substitutional Ta on the Al site at the 180° domain wall lying in the (10-10) plane of wurtzite AlN, zigzag-type IDB*, defect charge state +2, defect coverage of one per 93 Å² of wall, planar wall displacement; HSE06 on r2SCAN+rVV10 geometries (remark: not checked against measurements; uncorrected for its images' field, which can attract the wall); Eb (wall step through the defect, easier direction) 2.566 eV; domain-wall step barrier through the defect, harder direction 2.747 eV; overall barrier to wall passage through the defect, lower-barrier direction 3.198 eV; Ea for domain-wall motion past the defect (overall, hard direction) 3.288 eV